YMo2Al4 in I4/mmm; mBEEF; mean density of states in a window of roughly ±0.2 eV centred on E_F: 0.446 states/eV per atom
Ga5Al3TeSe7 in P3m1, -1.5% biaxial strain in the (0001) plane; HSE06+D3(BJ); volume: 24 Å³/atom
Sn8CdZn3 in Pm-3m; HSE06 hybrid DFT; calculated bandgap: 0.0 eV
Ga4CdP4Se in R3m; HSE06 hybrid DFT; calculated minimum direct energy gap: 2.085 eV
CdPb3Se2Te2 in R3m; rSCAN (remark: doubtful: it includes the strain energy of another functional's geometry); formation energy from the elements: -0.5 eV/atom
Hf3TiRh2 in P4mm; HSE06 hybrid DFT; lowest zone-center optical phonon frequency (negative if imaginary): 64.62 cm⁻¹
Ba2N in P4/nmm; DFT (PBEsol) (remark: doubtful); avg. NN distance r_NN: 2.442 angstrom; average N-site bond length (5 nearest neighbors): 2.658 angstrom
Sn2Se in P63/mmc; BEEF-vdW (remark: doubtful); mean density of states in a window of roughly ±0.2 eV centred on E_F: 0.449 states/eV per atom